Computed values

Crystal, Space group, System, measured, Theory, Remark, Result
Li₈SnGeO₈, Amm2, -, -, HSE, -, formation energy per atom -2.0 eV per atom
hexagonal ZrO, -, at 5 gigapascals, -, DFT-LDA, -, calculated bandgap 0.0 eV
YbOCl, R3̄m, -, -, rev-vdW-DF2, -, volume 18 Å³ per atom
Sc2H2FBr3, P3m1, +6.75% shear strain between [11-20] and [0001], -, PET-MAD-S 1.6+D3(BJ) (machine-learned potential), -, elastic strain energy 2.122 meV/atom; shear stress 0.569 GPa
Rb₂CdGe, Cmcm, -, -, WC, doubtful: it includes the strain energy of another functional's geometry, formation energy per atom -0.1 eV per atom
α-Bi₂O₃, -, -, "band gap = 2.8 eV (α, monoclinic)", HSE, -, calculated bandgap 3.3 eV
SrMg₂AgSi, I4mm, -, -, GGA-PBEsol, -, volumetric mass density 3.926 g/cm³; avg. NN distance rNN 2.768 angstrom; a-axis length 4.415 angstrom; cell parameter along the c axis 11.81 angstrom; average nearest-neighbor distance at the 16-coordinate Sr site 3.528 angstrom
ReF₆, R3̄, -, -, r2SCAN+D3(BJ), -, magnetic moment 0.1 μB per atom
NiCl2, P21/c, on the lattice of PdCl2, -, r2SCAN+rVV10, -, G_Hill 12.90 GPa; modulus of elasticity (Hill average) 30.42 GPa; VRH Poisson's ratio 0.179
HfNi₆Ge₆, P6/mmm, +0.75% (0001) biaxial strain, -, r²SCAN, -, volume 13 Å³ per atom
MgSiBi₂, P4/mmm, -, -, PET-OMat-S (machine-learned potential), -, lowest zone-center optical phonon frequency (negative if imaginary) 33.11 cm^-1
HfZrN₂, C2/m, -, -, WC, doubtful: it includes the strain energy of another functional's geometry, formation energy per atom -2.2 eV per atom
Ag₂Cu₂Zn, R3̄m, using the Pt₂Cu₂Zn cell parameters, -, r²SCAN, -, "near-Fermi-level density of states (DOS, window half-width ≈ 0.2 eV) 0.258 states/eV per atom"
Na₂SnCl₄, Cmmm, using the Na₂SnBr₄ cell parameters, -, SCAN+rVV10, -, calculated bandgap 3.2 eV
MgTiO3, R-3c, -, "MgTiO3 (geikielite (hexagonal), R-3): refractive index = 2.19 (mean index)", GGA-PBEsol, -, strong-absorption edge at α = 10 × 10⁴ cm⁻¹ 2.838 eV; spectral reflectance at 589 nm 20.36 %; real part of the complex refractive index at 589 nm 2.645; extinction coefficient k at 589 nm 0.000; real part of the complex refractive index at 193 nm 1.937; extinction coefficient k at 193 nm 1.157
Rb₂Cu₂STe, Amm2, uniaxially strained by +3% along [010], -, HSE, -, volume 36 Å³ per atom
Ag₂Sb₂SeS₅, Cm, at 1.5 gigapascals, -, r²SCAN, -, calculated bandgap 0.0 eV
Hf2CN, P4/nmm, -, -, PET-OMat-S (machine-learned potential), -, volume 12 Å³ per atom
TiRuNi₂Ge₂, P4mm, -, -, HSE, -, calculated bandgap 0.0 eV
tetragonal CHN, I4mm, at 0.5 gigapascals, -, DFT-LDA, -, calculated bandgap 5.9 eV
Ru3Ni, Pmm2, -0.75% biaxial strain in the (001) plane, -, r²SCAN, -, a-axis length 2.674 angstrom; b 4.149 angstrom; cell parameter along the c axis 4.605 angstrom; volumetric mass density 11.76 g/cm³; avg. NN distance rNN 2.569 angstrom; shortest center-to-vertex distance in the Ni coordination polyhedron 2.551 angstrom
MgY₃Sn₂, P4/mmm, -, -, r²SCAN, -, volume 27 Å³ per atom
InSc₃O₆, Cm, -, -, TPSS, -, direction-averaged hole mass mh (harmonic mean) 2.685 m₀
Cu₇Ag, P6̄m2, -, -, r²SCAN, -, a-axis length 5.194 angstrom; cell parameter along the c axis 4.205 angstrom; volumetric mass density 9.340 g/cm³; avg. NN distance rNN 2.547 angstrom